Computed values

rev-vdW-DF2 run on W2Al2S7O [Imm2] (remark: doubtful: it includes the strain energy of another functional's geometry) finished: energy of mixing from WAlO4 and WAlS4 in the Cmmm structure = 36.85 meV/atom